A neutral nitrogen monovacancy (V_N) (site 1 of 2) in Sc₂AlN₃ in Immm (30-atom cell, from the pure elements) was studied in PET-OMat-S (machine-learned potential), where its ΔEf equals 3.5 eV.
TaMo₂N₃ in Pmm2 was studied in MACE-MPA-0 (machine-learned potential), where its heat of formation equals -0.6 eV/atom.
WReSe₄ in Cm was studied in PBE+D3(BJ), where its volume per atom equals 20 Å³/atom.
Ta₆CN₂ in P312 was studied in DFT (LDA), where its near-Fermi-level density of states (DOS, window half-width ≈ 0.4 eV) equals 0.302 states/eV per atom and its E_mix (ref. Ta₂N and Ta₂C, both P3̄1m) equals -28.51 meV atom⁻¹.
TaGeSi (0001) in P3₂12 (11.2 Å film) was studied in DFT-PBE (remark: doubtful), where its near-Fermi-level density of states (DOS, window half-width ≈ 0.2 eV) equals 0.669 states/eV per atom.
Within HSEsol, scheelite-type NaO₄I (0 0 1) in I4₁/a (8.5 Å film) is found to have an E_vac − E_VBM of 9.6 eV.
Within DFT-PBE, Mg₂Ge₂As₃P in C2 is found to have a crystallographic density Dx of 3.768 g/cm³, an average distance from each atom to its closest neighbor of 2.455 Å, a unit-cell parameter a of 12.58 Å, a b-axis length of 5.988 Å, a cell parameter along the c axis of 5.940 Å and a lattice parameter β (conventional cell) of 117.7 deg.
The (010) surface of SiGe in Imm2 (19.4 Å film, hydrogen-capped) was studied in DFT-PBEsol, where its distance between the slab's top and bottom atomic planes, not counting H equals 16.92 Å and its d_min (non-H atoms only) equals 2.339 Å.
A (10-10) film of ZrN (about 11 Å thick, with As for the outermost N) was studied in DFT (LDA) (remark: doubtful), where its near-Fermi-level density of states (DOS, window half-width ≈ 0.2 eV) equals 0.407 states/eV per atom.
Cu₂MnSn (1 0 0) in Ama2 (6.4 Å film) was studied in DFT-PBE (remark: not the ground state), where its work function equals 4.2 eV.
Within r²SCAN+D3(BJ), tin-site antimony (Sb_Sn) in NaSnN in P6₃mc (25% Sb) (remark: doubtful) is found to have a cell spin magnetic moment of 0.111 μB and a largest single-site spin moment (m_max) of 0.025 μB.
Within PBE+D3(BJ), neutral interstitial selenium (Seᵢ) in WMoS₂Se₂ in P6̄m2 (24-atom cell) is found to have a largest displacement of a host atom of 0.974 Å.
Within DFT-PBE, barium disilicide (112̄0) in P6/mmm (8.2 Å film) (remark: doubtful: it includes the strain energy of another functional's geometry) is found to have a surface energy per unit area of 0.4 J/m2.
A two-dimensional crystal of ZnPbO₂ was studied in HSEsol (remark: doubtful), where its E_vac − E_VBM equals 4.8 eV.
A neutral tellurium antisite on the antimony site (Te_Sb) in ScGe₂SbTe₅ in P3m1 (36-atom cell) was studied in rev-vdW-DF2 (remark: doubtful), where its cell spin magnetic moment equals 0.331 μB and its largest single-site spin moment (m_max) equals 0.063 μB.
Within DFT-PBEsol, Mg3Zn2O5 in C2/m is found to have a shortest interatomic distance of 2.089 Å.
Within DFT-PBE, Ga₃AlAs₂PSb in Pm is found to have a volume per atom of 24 Å³/atom.
A neutral titanium antisite on the zirconium site (Ti_Zr) in ordered Zr₀.₅Ti₀.₅O₂ in Pmc2₁ (24-atom cell, from the pure elements) was studied in DFT (r2SCAN) (remark: doubtful: it includes the strain energy of another functional's geometry), where its ΔEf equals 0.6 eV.
A slab model of the (100) surface of PdSn (about 9 Å thick, with Bi for the outermost Sn) was studied in DFT-PBE, where its average distance from each atom to its closest neighbor equals 2.717 Å, its height difference Δz between the highest and lowest atoms equals 8.656 Å and its substituent–host nearest-neighbor distance in the film equals 2.809 Å.
Cl substituting for C in Ca2Si3C in R32 (1 in 4) was studied in PET-OMat-S (machine-learned potential), where its ΔE_sub equals -1.9 eV.
A neutral carbon monovacancy (V_C) (site 2 of 2) in ordered Ge₂.₅Si₀.₅C in P3m1 (32-atom cell) was studied in DFT-PBEsol, where its mean outward displacement of first-shell atoms from the defect site equals -0.282 Å and its largest displacement of a host atom equals 1.431 Å.
Br substituting for S (site 1 of 3) in a sheet of Pt4SeS7 (1 in 21) was studied in DFT-PBE, where its calculated width of the largest electronic gap close to EF equals 1.333 eV and its calculated HOMO-LUMO energy gap ΔEHL equals 0.000 eV.
A neutral silicon monovacancy (V_Si) in trinickel silicide in Pm3̄m (32-atom cell, Si-rich) was studied in DFT-PBEsol, where its ΔEf equals 4.1 eV.
Within DFT-PBE, ordered Ta₀.₅Nb₀.₅N in P6̄m2 is found to have a near-Fermi-level density of states (DOS, window half-width ≈ 0.2 eV) of 0.196 states/eV per atom, an avg. Fermi velocity vF of 4.258 10⁵ m/s, a GH of 208.6 GPa, an isotropic Young's modulus in the Voigt–Reuss–Hill (VRH) scheme of 516.1 GPa, an elastic stiffness c11 of 615.6 GPa and an elastic stiffness c12 of 208.0 GPa.